With transition-state theory on rev-vdW-DF2//r2SCAN+rVV10, we obtain for MoCl5 adsorbed on a full inhibitor layer of aniline (bound by aniline + OH* → C6H6N* + H2O; 4.5 per nm²), less one molecule per cell, on amorphous Al2O3 with 7.2 OH/nm² (1.11 nm² cell, gas at 10 Pa) (remark: not checked against measurements; one patch of a glass that a learned potential made; the adsorbed precursor has a lower state, perhaps behind a barrier; the slab has a lower form; with estimated vibrations) a base-10 logarithm of the equilibrium fractional coverage of the intact adsorbate at 400 °C, without reactions of -8.9.

Calculations on (cyclopentadienyl)tris(dimethylamido)hafnium adsorbed on a full inhibitor layer of benzaldehyde (bound by benzaldehyde → C7H5O* + ½ H2; 2.5 per nm²) on Ru(0001) (clean surface) (1.57 nm² cell, gas at 10 Pa) with transition-state theory on optB88-vdW//r2SCAN+rVV10 (remark: not checked against measurements; with estimated vibrations) yield a base-10 logarithm of the equilibrium fractional coverage of the intact adsorbate at 250 °C, without reactions of -4.8.

With transition-state theory on r2SCAN+rVV10, we obtain for MoO2Cl2 adsorbed on a full inhibitor layer of 1-hexyne (bound by BuCCH → C6H9* + ½ H2; 5.9 per nm²) on Mo(110) (clean surface) (1.54 nm² cell, gas at 10 Pa) (remark: not checked against measurements; with estimated vibrations) a base-10 logarithm of the equilibrium fractional coverage of the intact adsorbate at 400 °C, without reactions of -9.9.

With transition-state theory on rev-vdW-DF2//r2SCAN+rVV10, we obtain for AlCl3 adsorbed on W(110) (clean surface) (1.13 nm² cell, gas at 10 Pa) (remark: this method missed its lab check on desorption) a base-10 logarithm of the equilibrium fractional coverage of the intact adsorbate at 250 °C, without reactions of 0.0.

Calculations on Mo(CO)6 adsorbed on methyl-terminated amorphous SiO2 with residual OH (2.8 Si-CH3 and 1.4 OH per nm²), a model of SiOCH (1.45 nm² cell, gas at 10 Pa) with transition-state theory on optB88-vdW//r2SCAN+rVV10 (remark: not checked against measurements; one patch of a glass that a learned potential made; the slab may have a lower form) yield a base-10 logarithm of the equilibrium fractional coverage of the intact adsorbate at 250 °C, without reactions of -6.6.

Calculations on bis(tert-butylimido)bis(dimethylamido)molybdenum adsorbed on a full inhibitor layer of butanal (bound by butanal → C4H8O*; 0.9 per nm²) on amorphous Si3N4 film surface with NH2 and NH site densities of 4.3 and 4.3 nm⁻², respectively (1.16 nm² cell, gas at 10 Pa) with transition-state theory on ωB97M-V//r2SCAN+rVV10 (remark: not checked against measurements; crowded by its periodic images; one patch of a glass that a learned potential made; the slab has a lower form; with estimated vibrations) yield a base-10 logarithm of the equilibrium fractional coverage of the intact adsorbate at 250 °C, without reactions of -3.2.

With transition-state theory on r2SCAN+rVV10, we obtain for bis(acetylacetonato)dioxomolybdenum adsorbed on clean (001) surface of C54-TiSi2 (1.57 nm² cell, gas at 10 Pa) (remark: not checked against measurements; includes a rearrangement of the surface; the slab has a lower form) a base-10 logarithm of the equilibrium fractional coverage of the intact adsorbate at 250 °C, without reactions of 0.0.

With transition-state theory on optB88-vdW//r2SCAN+rVV10, we obtain for trimethylamine adsorbed on clean TiN(100) (1.16 nm² cell, gas at 10 Pa) (remark: not checked against measurements) a base-10 logarithm of the equilibrium fractional coverage of the intact adsorbate at 250 °C, without reactions of -3.1.

Calculations on isopropoxodimethylaluminium adsorbed on Cu(111) (clean surface) (0.88 nm² cell, gas at 10 Pa) with transition-state theory on optB88-vdW//r2SCAN+rVV10 (remark: not checked against measurements) yield a base-10 logarithm of the equilibrium fractional coverage of the intact adsorbate at 250 °C, without reactions of -2.1.

Calculations on (1-ethyl-1,4-cyclohexadiene)(ethylbenzene)ruthenium adsorbed on amorphous Ta2O5 with 4.7 OH/nm² (1.27 nm² cell, gas at 10 Pa) with transition-state theory on r2SCAN+rVV10 (remark: not checked against measurements; one patch of a glass that a learned potential made; the slab has a lower form) yield a base-10 logarithm of the equilibrium fractional coverage of the intact adsorbate at 250 °C, without reactions of -1.4.

With transition-state theory on r2SCAN+rVV10, we obtain for (benzene)(1,3-cyclohexadiene)ruthenium adsorbed on Pt(111) (clean surface) (1.07 nm² cell, gas at 10 Pa) (remark: a lower, reacted state exists; its electronic state is in doubt) a base-10 logarithm of the equilibrium fractional coverage of the intact adsorbate at 250 °C, without reactions of 0.0.

With transition-state theory on ωB97M-V//r2SCAN+rVV10, we obtain for MoO2Cl2 adsorbed on amorphous TiO2 with 4.1 OH/nm² (1.46 nm² cell, gas at 10 Pa) (remark: not checked against measurements; one patch of a glass that a learned potential made) a base-10 logarithm of the equilibrium fractional coverage of the intact adsorbate at 250 °C, without reactions of -2.8.

Calculations on methoxo(methyl)bis(methylcyclopentadienyl)hafnium adsorbed on a full inhibitor layer of bis(dimethylamino)dimethylsilane (bound by SiMe2(NMe2)2 + H* → SiC4H12N* + C2H7N; 1.7 per nm²), less one molecule per cell, on amorphous HfO2 with 6.7 OH/nm² (1.19 nm² cell, gas at 10 Pa) with transition-state theory on rev-vdW-DF2//r2SCAN+rVV10 (remark: not checked against measurements; one patch of a glass that a learned potential made; with estimated vibrations) yield a base-10 logarithm of the equilibrium fractional coverage of the intact adsorbate at 250 °C, without reactions of -4.0.

Calculations on tricarbonyl(trimethylenemethane)ruthenium adsorbed on a full inhibitor layer of (dimethylamino)trimethylsilane (bound by SiMe3(NMe2) + H* → SiC3H9* + C2H7N; 3.0 per nm²) on hydroxylated monoclinic ZrO2(-111), with 4.5 bridging OH per nm² (1.33 nm² cell, gas at 10 Pa) with transition-state theory on optB88-vdW//r2SCAN+rVV10 (remark: not checked against measurements; with estimated vibrations) yield a base-10 logarithm of the equilibrium fractional coverage of the intact adsorbate at 250 °C, without reactions of -8.8.